{"formula": "UPt2In", "sg": "I4/mmm", "case": "+2% biaxial strain in the (001) plane", "xc": "PBEsol+SOC", "net magnetization [μB/atom]": 0.0}
{"formula": "KGdTe2", "sg": "R-3m", "xc": "DFT-HSE06", "net magnetization [μB/atom]": 1.8}